Calculated properties

Compound  Symmetry  Case  Theory  Remark  Result
Si6CSn2Ge3  C2  -0.8% (001) biaxial strain  HISS  -  V/N 20.0 Å³ per atom
HgPb3STe3  R3m  -  r2SCAN meta-GGA  without LO-TO splitting  highest phonon wavenumber at q = 0 (without LO–TO splitting) 186 cm⁻¹
HfNbWAl9  Fmm2  -  r2SCAN meta-GGA  doubtful  electron-phonon resistivity at 300 K 39.4 uOhm cm
Zr2SiAsTe2  P-4m2  -  r2SCAN+D3(BJ)  -  near-Fermi-level density of states (DOS, window half-width ≈ 0.2 eV) 0.231 states/eV per atom
Ag2B2SeTe3  C2  +1.5% (001) biaxial strain  HSE06 hybrid DFT  -  theoretical band-gap energy 1.85 eV
Mg2STe  I-42d  at 3 GPa  HSE06 hybrid DFT  -  V/N 26.1 Å³ per atom
MgPt2Ni  Cmmm  sheared by +6.75% between the [010] and [100] axes  r2SCAN meta-GGA  -  near-Fermi-level density of states (DOS, window half-width ≈ 0.2 eV) 0.619 states/eV per atom; mean Fermi speed 4.553 10⁵ m/s; spin polarization P close to the Fermi level -46.11 %; largest local magnetic moment (spin contribution) 0.889 μB; E_strain 21.88 meV per atom; shear stress 7.263 GPa
chromium(III) nitride  P-6m2  lattice parameters set to MoN values  PBEsol+DMFT  -  highest long-lived on-site d-electron moment in the paramagnetic (PM) phase 0.987 μB; maximum equal-time d-shell moment 2.262 μB; m*/m_band 1.965
NiCu2Zn  Fm-3m  -  r2SCAN meta-GGA  -  formation enthalpy -0.04 eV/atom
thortveitite-type YPS  -  +2% (001) biaxial strain, out-of-plane dimension fixed  MACE-MPA-0 (machine-learned potential)  -  E_strain 10.01 meV per atom; average in-plane stress (σ_xx + σ_yy)/2 (tensile > 0) 5.774 GPa
Mg6ZnO7  I4/mmm  -  SevenNet-0 (machine-learned potential)  -  bulk modulus 141 GPa
InCu2Ga3O6  C2/m  -  DFT-LDA  doubtful: it includes the strain energy of another functional's geometry  formation enthalpy -1.59 eV/atom
Ta2Mn  I4/mmm  -  mBEEF  -  near-Fermi-level density of states (DOS, window half-width ≈ 0.2 eV) 0.365 states/eV per atom; mean Fermi speed 6.695 10⁵ m/s
Ruddlesden-Popper dibarium stannate  -  +1.6% (001) biaxial strain  DD-RSH-CAM  -  theoretical minimum vertical band gap 5.950 eV
MoPt3  P63/mmc  -  MACE-MPA-0 (machine-learned potential)  -  V/N 15.2 Å³ per atom
B2CTe  I-42d  pressurized to 5 GPa  DFT-LDA  -  theoretical minimum vertical band gap 0.182 eV
CaIr2BP  I4mm  -  HSE06 hybrid DFT  without LO-TO splitting  highest phonon wavenumber at q = 0 (without LO–TO splitting) 467 cm⁻¹
Ti2N2O  I4/mmm  -  DFT (PBEsol)  doubtful  static ε_r 33.2
In3AlN2Sb2  Pmm2  -  DFT (PBEsol)  -  minimum optical phonon frequency ω_min at the Γ point (imaginary modes negative) 11.78 cm⁻¹
Cd5SSeTe3  R3m  -0.8% strain applied along the [0001] axis  DFT-LDA  -  E_strain 0.339 meV per atom; tension-positive uniaxial stress -0.460 GPa
BaCa2MgO  P4/mmm  -  DFT-LDA  -  V/N 25.5 Å³ per atom
MgMnNi4Au2N2  I4/mmm  -  r2SCAN meta-GGA  not the ground state  near-Fermi-level density of states (DOS, window half-width ≈ 0.2 eV) 0.479 states/eV per atom; spin polarization P close to the Fermi level -3.62 %; largest local magnetic moment (spin contribution) 3.228 μB
Pt5Pd  P4/mmm  -  PET-OMat-S (machine-learned potential)  -  V/N 15.6 Å³ per atom
HgInPSe  R3m  -  PET-MAD-S 1.6 (machine-learned potential)  without LO-TO splitting  highest phonon wavenumber at q = 0 (without LO–TO splitting) 306 cm⁻¹
Al4PAsSb2  P-4m2  -  r2SCAN meta-GGA  -  formation enthalpy -0.42 eV/atom
Ru3Ni3Ge2Si  P-62m  -  DFT-LDA  -  theoretical band-gap energy 0.00 eV
InGaAlP2As  Cm  -  DFT-LDA  doubtful: it includes the strain energy of another functional's geometry  mixing enthalpy with respect to Cm Ga2AlP2As and Cm In2AlP2As 7.854 meV per atom
In4AlAs3Sb2  R3m  -  TM  -  near-Fermi-level density of states (DOS, window half-width ≈ 0.2 eV) 0.035 states/eV per atom
V2Pt3Zn  P4/mmm  -  DFT (PBEsol)  -  formation enthalpy -0.59 eV/atom
NbIrRhPt  Pmmm  -  PBEsol+SOC  doubtful: it includes the strain energy of another functional's geometry  formation enthalpy -0.60 eV/atom
ordered CdS0.75Se0.25  Pmm2  -  HSE06 hybrid DFT  -  V/N 26.3 Å³ per atom
TaZnGaSi  I-4m2  -  HISS  -  V/N 14.8 Å³ per atom